DFT (PBE) run on Pd6Si2Ge [P-6] (remark: doubtful: it includes the strain energy of another functional's geometry) finished: formation energy referenced to the P31m phases of Pd2Ge and Pd2Si = -14.78 meV atom⁻¹